First-principles data

r²SCAN+rVV10 run on Hf0.25Zr0.75O2:Y (Pca2₁, 12.5% cation-site substitution, 3.12% of O sites vacant for charge balance), cell and ions relaxed to zero stress, single Zr21Hf7Y4O62 SQS cell, single-domain state, 1 along the long axis, 3 along P measured from the fluorite phase (remark: not checked against measurements; a more distorted form of the stress-free polar phase is lower) finished: piezoelectric constant e33 = -0.92 C/m², piezoelectric constant e31 = 0.03 C/m², piezoelectric constant e32 = -1.07 C/m², piezoelectric constant e15 = 0.22 C/m², piezoelectric constant e24 = 0.78 C/m²
HSE06 run on w-AlN:Sc with Sc at 16.7% of cation sites, filling adjacent (0001) cation layers successively, no external stress, supercell composition Al40Sc8N48, one polar domain finished: piezoelectric constant e33 = 1.56 C/m², piezoelectric constant e31 = -0.56 C/m², piezoelectric constant e15 = -0.35 C/m², piezoelectric constant e31,f of a clamped film = -1.16 C/m²
LDA run on gadolinium-doped wurtzite AlN (33.3% of cation sites), (0001) film, biaxial strain ε = -1%, one Al32Gd16N48 quasirandom cell, no domain walls (remark: not checked against measurements) finished: piezoelectric constant e33 = 1.75 C/m², piezoelectric constant e31 = -0.85 C/m², piezoelectric constant e15 = -0.57 C/m², piezoelectric constant e31,f of a clamped film = -1.77 C/m²
LDA run on indium-doped wurtzite Al0.75Sc0.25N (2.08% of cation sites), 0 GPa, Al35Sc12InN48 quasirandom supercell, single configuration, one polar domain (remark: not checked against measurements) finished: piezoelectric constant e33 = 2.38 C/m², piezoelectric constant e31 = -0.76 C/m², piezoelectric constant e15 = -0.31 C/m², piezoelectric constant e31,f of a clamped film = -2.13 C/m²
r²SCAN run on polar orthorhombic (Pca21) Hf0.5Zr0.5O2 with Ni on 9.38% of the cation sites and compensating vacancies on 4.69% of the O sites, stress-free, one quasi-random Zr15Hf14Ni3O61 cell, single domain, axis 1 the long one and 3 along the polarization as counted from fluorite (remark: not checked against measurements) finished: piezoelectric constant e33 = -0.83 C/m², piezoelectric constant e31 = -0.52 C/m², piezoelectric constant e32 = -0.82 C/m², piezoelectric constant e15 = 0.02 C/m², piezoelectric constant e24 = 0.93 C/m²
PBEsol run on Hf0.5Zr0.5O2:Y (Pca2₁, 6.25% cation-site substitution, 1.56% of O sites vacant for charge balance), single-domain (001) epitaxial film at -3% in-plane biaxial strain, single Hf15Zr15Y2O63 SQS, 1 ∥ long axis, 3 ∥ polarization defined relative to the fluorite phase (remark: not checked against measurements; functionals disagree widely) finished: piezoelectric constant e33 = -0.51 C/m²
r²SCAN+rVV10 run on polar orthorhombic (Pca21) HfO2 with Ce on 6.25% of the cation sites, (111) film at -1% biaxial strain, one quasi-random Hf30Ce2O64 cell, single domain, axis 1 the long one and 3 along the polarization as counted from fluorite (remark: not checked against measurements) finished: piezoelectric constant e33 = -1.58 C/m², piezoelectric constant e31 = -1.34 C/m², piezoelectric constant e32 = -1.45 C/m², piezoelectric constant e15 = -0.14 C/m², piezoelectric constant e24 = 0.67 C/m²
r²SCAN run on wurtzite AlN alloyed with Sr and Ge at 4.17% and 4.17% of the cation sites, respectively, 0 GPa, Al44Sr2Ge2N48 quasirandom supercell, single configuration, one polar domain (remark: not checked against measurements) finished: piezoelectric constant e33 = 1.45 C/m², piezoelectric constant e31 = -0.49 C/m², piezoelectric constant e15 = -0.35 C/m², piezoelectric constant e31,f of a clamped film = -0.92 C/m²
LDA run on polar Pca2₁ phase of Hf0.5Zr0.5O2 with 12.5 cat.% Ce, single-domain (001) epitaxial film at +2% in-plane biaxial strain, single Hf14Zr14Ce4O64 SQS, 1 ∥ long axis, 3 ∥ polarization defined relative to the fluorite phase (remark: not checked against measurements) finished: piezoelectric constant e33 = -2.32 C/m², piezoelectric constant e31 = -2.05 C/m², piezoelectric constant e32 = -1.64 C/m², piezoelectric constant e15 = -0.34 C/m², piezoelectric constant e24 = 0.59 C/m²
PBEsol run on wurtzite AlN with Zn on 8.33% of the cation sites and Ti on 8.33% of the cation sites, (0001) film at +2% biaxial strain, one quasi-random Al40Zn4Ti4N48 cell, single domain (remark: not checked against measurements) finished: piezoelectric constant e33 = 2.39 C/m², piezoelectric constant e31 = -0.51 C/m², piezoelectric constant e15 = -0.16 C/m², piezoelectric constant e31,f of a clamped film = -1.60 C/m²
r²SCAN+rVV10 run on polar Pca2₁ phase of ZrO2 with 12.5 cat.% Te, cell and ions relaxed to zero stress, single Zr28Te4O64 SQS cell, single-domain state, 1 along the long axis, 3 along P measured from the fluorite phase (remark: not checked against measurements) finished: piezoelectric constant e33 = -0.86 C/m², piezoelectric constant e31 = -1.55 C/m², piezoelectric constant e32 = -1.20 C/m², piezoelectric constant e15 = -0.48 C/m², piezoelectric constant e24 = 0.76 C/m²
PBEsol run on gadolinium-doped wurtzite Ga0.75Sc0.25N (12.5% of cation sites), 0 GPa, Ga30Sc12Gd6N48 quasirandom supercell, single configuration, one polar domain (remark: not checked against measurements) finished: piezoelectric constant e33 = 2.14 C/m², piezoelectric constant e31 = -0.61 C/m², piezoelectric constant e15 = -0.25 C/m², piezoelectric constant e31,f of a clamped film = -1.91 C/m²
r²SCAN run on w-AlN with 6.25% Si and 2.08% compensating vacancies on the cation sublattice, (0001) film, biaxial strain ε = +1%, one Al44Si3N48 quasirandom cell, no domain walls (remark: not checked against measurements) finished: piezoelectric constant e33 = 1.65 C/m², piezoelectric constant e31 = -0.50 C/m², piezoelectric constant e15 = -0.24 C/m², piezoelectric constant e31,f of a clamped film = -0.98 C/m²
LDA run on polar orthorhombic (Pca21) Hf0.5Zr0.5O2 with Sc on 6.25% of the cation sites and Ta on 6.25% of the cation sites, stress-free, one quasi-random Hf14Zr14Sc2Ta2O64 cell, single domain, axis 1 the long one and 3 along the polarization as counted from fluorite (remark: not checked against measurements) finished: piezoelectric constant e33 = -1.58 C/m², piezoelectric constant e31 = -1.34 C/m², piezoelectric constant e32 = -1.51 C/m², piezoelectric constant e15 = -0.20 C/m², piezoelectric constant e24 = 0.74 C/m²
r²SCAN+rVV10 run on wurtzite Al0.67Sc0.33N alloyed with Zn and Ti at 4.17% and 4.17% of the cation sites, respectively, 0 GPa, Al28Sc16Ti2Zn2N48 quasirandom supercell, single configuration, one polar domain (remark: not checked against measurements) finished: piezoelectric constant e33 = 2.69 C/m², piezoelectric constant e31 = -0.71 C/m², piezoelectric constant e15 = -0.23 C/m², piezoelectric constant e31,f of a clamped film = -2.59 C/m²
PBEsol run on wurtzite GaN alloyed with Mg and Zr at 12.5% and 12.5% of the cation sites, respectively, 0 GPa, Ga36Mg6Zr6N48 quasirandom supercell, single configuration, one polar domain (remark: not checked against measurements) finished: piezoelectric constant e33 = 1.69 C/m², piezoelectric constant e31 = -0.56 C/m², piezoelectric constant e15 = -0.27 C/m², piezoelectric constant e31,f of a clamped film = -1.28 C/m²
r²SCAN run on lutetium-doped wurtzite GaN (33.3% of cation sites), (0001) film, biaxial strain ε = +1%, one Ga32Lu16N48 quasirandom cell, no domain walls (remark: not checked against measurements) finished: piezoelectric constant e33 = 1.96 C/m², piezoelectric constant e31 = -0.52 C/m², piezoelectric constant e15 = -0.20 C/m², piezoelectric constant e31,f of a clamped film = -1.59 C/m²
r²SCAN+rVV10 run on cadmium-doped wurtzite ZnO (4.17% of cation sites), 0 GPa, Zn46Cd2O48 quasirandom supercell, single configuration, one polar domain (remark: not checked against measurements) finished: piezoelectric constant e33 = 1.34 C/m², piezoelectric constant e31 = -0.67 C/m², piezoelectric constant e15 = -0.53 C/m², piezoelectric constant e31,f of a clamped film = -1.41 C/m²
r²SCAN run on HfO2:Mg (Pca2₁, 3.12% cation-site substitution, 1.56% of O sites vacant for charge balance), single-domain (001) epitaxial film at -2% in-plane biaxial strain, single Hf31MgO63 SQS, 1 ∥ long axis, 3 ∥ polarization defined relative to the fluorite phase (remark: not checked against measurements) finished: piezoelectric constant e33 = -0.49 C/m², piezoelectric constant e31 = -0.84 C/m², piezoelectric constant e32 = -1.39 C/m², piezoelectric constant e15 = -0.06 C/m², piezoelectric constant e24 = 0.75 C/m²
r²SCAN run on wurtzite Al0.67Sc0.33N with B on 16.7% of the cation sites, (0001) film at +1% biaxial strain, one quasi-random Al24Sc16B8N48 cell, single domain (remark: not checked against measurements) finished: piezoelectric constant e33 = 2.53 C/m², piezoelectric constant e31 = -0.51 C/m², piezoelectric constant e15 = -0.24 C/m², piezoelectric constant e31,f of a clamped film = -2.08 C/m²
r²SCAN+rVV10 run on AlN (wurtzite), O content 6.25% of anion sites, compensating cation vacancies 2.08% of cation sites, no external stress, supercell composition Al47N45O3, one polar domain (remark: not checked against measurements) finished: piezoelectric constant e33 = 1.48 C/m², piezoelectric constant e31 = -0.64 C/m², piezoelectric constant e15 = -0.32 C/m², piezoelectric constant e31,f of a clamped film = -1.07 C/m²
r²SCAN run on Hf0.5Zr0.5O2:Ba (Pca2₁, 6.25% cation-site substitution, 3.12% of O sites vacant for charge balance), single-domain (111) epitaxial film at +2% in-plane biaxial strain, single Hf15Zr15Ba2O62 SQS, 1 ∥ long axis, 3 ∥ polarization defined relative to the fluorite phase (remark: not checked against measurements; the polar phase is strongly distorted; functionals disagree widely) finished: piezoelectric constant e33 = -2.63 C/m²
LDA run on w-AlN:In with In at 16.7% of cation sites, filling adjacent (0001) cation layers successively, no external stress, supercell composition Al40In8N48, one polar domain (remark: not checked against measurements) finished: piezoelectric constant e33 = 1.41 C/m², piezoelectric constant e31 = -0.61 C/m², piezoelectric constant e15 = -0.41 C/m², piezoelectric constant e31,f of a clamped film = -1.04 C/m²
HSE06 run on ZrO2:Mg (Pca2₁, 9.38% cation-site substitution, 4.69% of O sites vacant for charge balance), cell and ions relaxed to zero stress, single Zr29Mg3O61 SQS cell, single-domain state, 1 along the long axis, 3 along P measured from the fluorite phase (remark: not checked against measurements; a more distorted form of the stress-free polar phase is lower; functionals disagree widely) finished: piezoelectric constant e33 = -0.47 C/m²